NbRbCs₂Te₄ (I-42m) by r2SCAN+rVV10 -> me* in the ab plane 0.86 m_e, effective mass of electrons along the crystallographic c axis 1.2 m_e
Tl2PuBr2Cl4 (C2/m) by r2SCAN+U -> electric field gradient Vzz at Tl 3.00 ×10²¹ V/m², ηQ(Tl) 0.89, electric field gradient Vzz at Br 8.97 ×10²¹ V/m², ηQ(Br) 0.02, magnitude of CQ(Br) 66.9 MHz, highest nuclear quadrupole resonance frequency of bromine 33.5 MHz
C₁₈H₂₄CuN₂O₁₆S₂ (P-1) by r2SCAN+rVV10 -> average volume of nitrogen atoms by Bader partitioning 14.3 Å3, average volume of hydrogen atoms by Bader partitioning 3.9 Å3, average volume of copper atoms by Bader partitioning 9.5 Å3, average volume of carbon atoms by Bader partitioning 9.0 Å3, average volume of oxygen atoms by Bader partitioning 16.6 Å3, average volume of sulfur atoms by Bader partitioning 5.5 Å3
Sn₂Ru₂La₂N (C2/m) by r2SCAN meta-GGA -> unscreened Drude plasma frequency ħω_p 2.41 eV, unscreened plasma energy (minimum over polarisation directions) 1.47 eV, lowest plasmon energy ħω_pl 13.73 eV, solar-weighted absorptance of an optically thick sample 49 %, T_lum (film thickness 10 nm) 26 %, bandwidth of hyperbolic dispersion 0.00 eV
α-BaV₂P₄O₁₄ by r2SCAN+U -> energy above hull (E_hull) 6 meV/atom, calculated density 3.68 g/cm^3
CuNi₃ (P4/mmm) by r2SCAN meta-GGA -> computed Eg 0.00 eV
Co₁₂Mg₂P₇ (P-6) by r2SCAN meta-GGA -> magnetic moment 0.19 μB per atom
AgSe₂Cl (P2₁/c) by r2SCAN+rVV10 -> computed Eg 1.63 eV